Simulation summary

crystal & space group & system & functional & result \\
\hline
Ca6As2Cl3Br3 & Pmmm & -4.5% biaxial strain in the (001) plane, other dimensions held & PET-OMat-S+D3(BJ) (machine-learned potential) & strain energy E$_s$ 44.31 meV atom⁻¹; mean biaxial stress (tension positive) -6.508 GPa \\
tetragonal MnGe$_4$Se$_2$Te$_3$ & I4mm & uniaxial strain ∥ [001]: +2%, transverse dimensions constant & SevenNet-l3i5 (machine-learned potential) & strain energy E$_s$ 1.461 meV atom⁻¹; uniaxial tensile stress (negative in compression) 0.893 GPa \\
L12 Pt$_3$Ni & Pm-3m & biaxially strained by +1% in the (001) plane, cell otherwise fixed & MEAM (force field) & strain energy E$_s$ 4.812 meV atom⁻¹; mean biaxial stress (tension positive) 5.308 GPa \\
4H-ZnS & - & biaxially strained by -2.25% in the (0001) plane, cell otherwise fixed & PBE+D3(BJ) & strain energy E$_s$ 10.85 meV atom⁻¹; mean biaxial stress (tension positive) -4.217 GPa \\